DFT results

Compound	Space group	Case	experimental value	Theory	Remark	Result
Th2S3-type titanium(III) oxide	-	(001) slab, 4.1 Å thick film	-	MACE-MPA-0 (machine-learned potential)	-	E_surf 1.4 J/m2
orthorhombic silicon disulfide	-	-	-	HSE06@PBE	-	computed largest energy gap near the Fermi level 3.737 eV; computed energy gap between occupied and unoccupied states 3.737 eV
Ge3CSi12	Pm	-	-	GGA-PBE	doubtful: it includes the strain energy of another functional's geometry	ΔHf 0.1 eV/atom
low cristobalite (silica)	-	(001) slab, 8.8 Å thick film	SiO2 (amorphous): electron affinity 0.9 eV (300 K, approximate)	GGA-PBE	-	E_vac − E_CBM 4.5 eV